According to PBE0-D3(BJ)/SMD//B3LYP-D4, aqueous H2O2 oxidation of Si–H in SiH2(SiH3)-H with F⁻ present, a cluster model of Si (3 extra explicit water molecules, etchant 1 M with components pre-complexed, non-lowest alternative, multi-step oxidation) (remark: this method missed its lab check) has a Gibbs energy barrier at 25 °C (largest rise from the reactants or any minimum reached first) of 112.1 kJ/mol.

According to LAK on r2SCAN geometries, an H atom (neighbours Zn at 1.63 Å (which has 3 O), Zn at 1.71 Å (3 O); nearest O at 2.49 and 2.79 Å) at an O vacancy holding one H (charge 0; as H on metal; the missing O was bonded to 5 Zn; nearest metals Zn at 2.0 Å, Zn at 2.2 Å, Zn at 2.2 Å, Zn at 2.4 Å and Zn at 2.5 Å) in amorphous GaZnO_x (Ga/Zn = 1/5) (remark: a learned potential made the glass; it may ionize in a larger cell; this form is never the stable one in HSE06) has a net s spin on the atom (in its PAW sphere) of 0.012 electrons.

At the r2SCAN+rVV10 level, a C atom (bonded to 3 H and C; one of 4 alike) of intact adsorbed (di-sec-butylamino)silane on Cu(111) (clean surface) (adsorption density 1.14 nm⁻²) shows a bond length C-H of 1.09 Å, a bond length C-C of 1.52 Å and a height above the adsorbate-free surface's top heavy atom of 3.8 Å.

At the HSE06 (relaxed in HSE06) level, H interstitial in amorphous In-Hf-O (In:Hf = 5:1) (averaged over samples, Fermi level at E_C, chemical potential from ½H2) (remark: a learned potential made the glass; not checked against measurements) shows a formation energy at the most stable site (charge +1) of -1.06 eV and a formation energy at the most stable site (charge -1, counting only the hydride at -1) of 0.81 eV.